First-principles data

dilead trioxide [P2<sub>1</sub>/c, #14] was studied in r2SCAN, where its dimensionless Fröhlich coupling strength for electrons equals 2.87, its electron-polaron binding energy E<sub>b</sub> equals 134 meV, its polaron-renormalized electron effective mass equals 3.6 m_0, its α<sub>h</sub> equals 3.15, its hole polaron binding energy equals 146 meV and its hole polaron effective mass equals 4.4 m_0.
Within r2SCAN, Zn<sub>2</sub>GaPN<sub>4</sub> [I-4, #82] is found to have a dimensionless Fröhlich coupling strength for electrons of 0.660, an electron-polaron binding energy E<sub>b</sub> of 58 meV, a polaron-renormalized electron effective mass of 0.34 m_0, an α<sub>h</sub> of 1.27, a hole polaron binding energy of 113 meV and a hole polaron effective mass of 1.4 m_0.